DFT results

According to r2SCAN+U, tetragonal spinel magnesium manganese(III) oxide has a closest Mn–O contact distance of 1.93 angstrom and a closest Mg–O contact distance of 1.98 angstrom.
According to DFT-r2SCAN, Sr16Cu8O23 (P-1) has a closest Cu–O contact distance of 1.88 angstrom and a closest Sr–O contact distance of 2.46 angstrom.
According to r2SCAN+rVV10, Tb6CoTe2 (Pmc21) has a closest Tb–Co contact distance of 2.70 angstrom and a closest Tb–Te contact distance of 3.18 angstrom.
According to DFT-r2SCAN, Ca2NiAl4Si2 (I4/mmm) has a closest Ni–Al contact distance of 2.44 angstrom, a closest Al–Si contact distance of 2.66 angstrom and a closest Ca–Si contact distance of 3.00 angstrom.
According to DFT-r2SCAN, SrIrIn3Ga (Pmma) has a closest Ir–Ga contact distance of 2.42 angstrom, a closest Ir–In contact distance of 2.84 angstrom and a closest Sr–Ir contact distance of 3.29 angstrom.
According to r2SCAN+rVV10, BaY2O2 (I4/mmm) has a closest Y–O contact distance of 2.23 angstrom and a dNN(Ba–Ba) of 3.96 angstrom.
According to DFT-r2SCAN, CsFeHfS3 (P-1) has a closest Fe–S contact distance of 2.32 angstrom, a closest Hf–S contact distance of 2.54 angstrom and a closest Cs–S contact distance of 3.44 angstrom.
According to r2SCAN+rVV10, RbCuScCl6 (C2) has a closest Cu–Cl contact distance of 2.28 angstrom, a closest Sc–Cl contact distance of 2.41 angstrom and a closest Rb–Cl contact distance of 3.21 angstrom.
According to DFT-r2SCAN, K6BaO4 (P63mc) has a closest Ba–O contact distance of 2.46 angstrom and a closest K–O contact distance of 2.56 angstrom.
According to DFT-r2SCAN, YHgIn2 (P4/mmm) has a closest Hg–In contact distance of 3.23 angstrom and a closest Y–In contact distance of 3.23 angstrom.
At the DFT-r2SCAN level, Y2Ti4Co3N3 (C2/c) shows a closest Ti–N contact distance of 2.07 angstrom, a closest Y–N contact distance of 2.39 angstrom and a closest Ti–Co contact distance of 2.59 angstrom.
At the DFT-r2SCAN level, ZrTiNb (C2/m) shows a closest Ti–Nb contact distance of 2.76 angstrom and a closest Zr–Nb contact distance of 3.00 angstrom.
According to r2SCAN+rVV10, C12H16N2NiO8 (P-1) has a closest H–O contact distance of 0.98 angstrom, a closest H–C contact distance of 1.08 angstrom, a closest C–O contact distance of 1.26 angstrom, a closest N–C contact distance of 1.34 angstrom, a dNN(C–C) of 1.38 angstrom and a closest N–Ni contact distance of 2.06 angstrom.
At the r2SCAN+rVV10 level, Cs2AlBSe4 (C2) shows a closest B–Se contact distance of 2.11 angstrom, a closest Al–Se contact distance of 2.37 angstrom and a closest Cs–Se contact distance of 3.59 angstrom.
At the r2SCAN+rVV10 level, C12H16CaCl2N4O4 (C2/c) shows a closest O–H contact distance of 0.98 angstrom, a closest N–H contact distance of 1.02 angstrom, a closest C–H contact distance of 1.08 angstrom, a closest C–O contact distance of 1.25 angstrom, a closest C–N contact distance of 1.32 angstrom and a dNN(C–C) of 1.39 angstrom.
At the DFT-r2SCAN level, B2O3 (boric oxide) (P212121) shows a closest B–O contact distance of 1.36 angstrom.